Computed values

Q: What does hybrid DFT (HSE06) give for SnSi5 in R32?
A: The computed smallest direct gap is 1.290 eV.

In the lab, AgAlSe2 (chalcopyrite, I-42d) shows a band gap of 2.55 eV.
Q: What does r2SCAN0 give for AgAlSe2 in P42/m?
A: The computed smallest direct gap is 4.582 eV.

Q: What does hybrid DFT (HSE06) give for CsSrBiBr6 in P-31c (on the lattice of CsCaBiBr6)?
A: The computed smallest direct gap is 4.673 eV and the hole mass (harmonic mean over directions) is 5.068 m_e.

Q: What does HSE06+D3 give for C3H3BrO2 in Cmc21 (at 4 GPa)?
A: The computed smallest direct gap is 3.962 eV and the median energy of the optical transitions is 10.42 eV.

Q: What does DFT (r2SCAN) give for MoSiGe in P3212, no. 153 (remark: doubtful: the gap is so narrow that the bands may be crossed or inverted)?
A: The computed smallest direct gap is 0.540 eV.

Task: estimate the HSE06+D3(BJ) result for Hf2Pt2S6TeSe in P1.
Answer: computed smallest direct gap 1.317 eV and hole mass (harmonic mean over directions) 0.611 m_e

Task: estimate the hybrid DFT (HSE06) result for C6H8Cl2N2Pd in P2/c, no. 13 ((010) in-plane biaxial strain of +1%).
Answer: computed smallest direct gap 2.995 eV

Q: What does hybrid DFT (HSE06) give for PbSrGe2O6 in Fm-3m, no. 225 (-0.75% strain applied along the [111] axis)?
A: The computed smallest direct gap is 1.950 eV, the energy relative to the unstrained cell is 0.817 meV/atom and the uniaxial stress, positive in tension is -2.871 GPa.